Simulation summary

We ran r2SCAN on the coincidence interface of Ru(0001) with Ti(0001) (coincidence lattice with 16:13 surface cells, θ = 13.9°, ε(Ti) = 2.2%, 2.2%) (remark: an idealized interface) and found that its shortest Ru-Ti distance across the interface is 2.32 angstrom.